Ti₂RhIr (Fm-3m, #225)
functional: r²SCAN
position of the reflectivity dip: 660 nm
minimum reflectance of the dip: 39 %

YPdSi₃ (I4mm, #107)
functional: r²SCAN
position of the reflectivity dip: 610 nm
minimum reflectance of the dip: 56 %

ordered BaGe₀.₅Si₁.₅ (Fmmm, #69)
functional: r²SCAN
position of the reflectivity dip: 390 nm
minimum reflectance of the dip: 36 %

ordered SrMg₀.₅Zn₁.₅Ge₂ (P-4m2, #115)
functional: r²SCAN
position of the reflectivity dip: 630 nm
minimum reflectance of the dip: 42 %

SrNiPtSi₂ (I-4m2, #119)
functional: r²SCAN
position of the reflectivity dip: 500 nm
minimum reflectance of the dip: 34 %

Ga3Bi (P63/mmc)
functional: r²SCAN
position of the reflectivity dip: 490 nm
minimum reflectance of the dip: 76 %

Ni(O₂)F (C222₁, #20)
functional: r2SCAN+U
position of the reflectivity dip: 550 nm
minimum reflectance of the dip: 10 %

Cu₅InGe (P4/mmm, #123)
functional: r²SCAN
position of the reflectivity dip: 400 nm
minimum reflectance of the dip: 42 %

LaNiOs (Imma)
functional: r²SCAN
position of the reflectivity dip: 440 nm
minimum reflectance of the dip: 51 %

Sc₂MgS (R-3m, #166)
functional: r²SCAN
position of the reflectivity dip: 700 nm
minimum reflectance of the dip: 48 %

LaPtAl (P-62m)
functional: r²SCAN
position of the reflectivity dip: 400 nm
minimum reflectance of the dip: 40 %

W2IrPt (Pmm2)
functional: r²SCAN
position of the reflectivity dip: 650 nm
minimum reflectance of the dip: 50 %

Mg₄PdGa₃ (P4/mmm, #123)
functional: r²SCAN
position of the reflectivity dip: 460 nm
minimum reflectance of the dip: 66 %

Mg₂IrIn (P6₃/mmc, #194)
functional: r²SCAN
position of the reflectivity dip: 700 nm
minimum reflectance of the dip: 49 %

MgZrCoRh (P4mm, #99)
functional: r²SCAN
position of the reflectivity dip: 410 nm
minimum reflectance of the dip: 43 %

SrNiGe₂ (Cmcm, #63)
functional: r²SCAN
position of the reflectivity dip: 460 nm
minimum reflectance of the dip: 37 %

NiMn2S4 (Fd-3m)
functional: r²SCAN
position of the reflectivity dip: 540 nm
minimum reflectance of the dip: 30 %

Sc2Ir5Ge (Pbam)
functional: r²SCAN
position of the reflectivity dip: 690 nm
minimum reflectance of the dip: 50 %

Ba₃Ir₄Ga₄ (I-43m, #217)
functional: r²SCAN
position of the reflectivity dip: 470 nm
minimum reflectance of the dip: 29 %

Sc₄Rh₃Ag (P4/mmm, #123)
functional: r²SCAN
position of the reflectivity dip: 450 nm
minimum reflectance of the dip: 30 %

Ba₂Mg₄InSn₃ (P-4m2, #115)
functional: r²SCAN
position of the reflectivity dip: 680 nm
minimum reflectance of the dip: 40 %

Nb6WAl (Amm2)
functional: r²SCAN
position of the reflectivity dip: 400 nm
minimum reflectance of the dip: 51 %

Ge₂SbS₃ (P2₁/m, #11)
functional: r2SCAN+rVV10
position of the reflectivity dip: 630 nm
minimum reflectance of the dip: 31 %

Ca2Pd3Al (R-3m)
functional: r²SCAN
position of the reflectivity dip: 460 nm
minimum reflectance of the dip: 44 %

MgAu10 (C2/m)
functional: r²SCAN
position of the reflectivity dip: 440 nm
minimum reflectance of the dip: 42 %

Bi₃ScO₇ (C222₁, #20)
functional: r²SCAN
position of the reflectivity dip: 460 nm
minimum reflectance of the dip: 15 %

Ba2Pd4AuGe3 (P-4m2)
functional: r²SCAN
position of the reflectivity dip: 450 nm
minimum reflectance of the dip: 34 %

Li₂AuSn₂ (I4₁/amd, #141)
functional: r²SCAN
position of the reflectivity dip: 590 nm
minimum reflectance of the dip: 31 %

LaNiSb (P6₃/mmc, #194)
functional: r²SCAN
position of the reflectivity dip: 470 nm
minimum reflectance of the dip: 33 %

ordered Hf₀.₅Zr₀.₅Ga₃ (P4/mmm, #123)
functional: r²SCAN
position of the reflectivity dip: 540 nm
minimum reflectance of the dip: 55 %

ScMnPt6 (P4/mmm)
functional: r²SCAN
position of the reflectivity dip: 690 nm
minimum reflectance of the dip: 54 %

BaNi4Bi12 (Im-3)
functional: r2SCAN+rVV10
position of the reflectivity dip: 520 nm
minimum reflectance of the dip: 59 %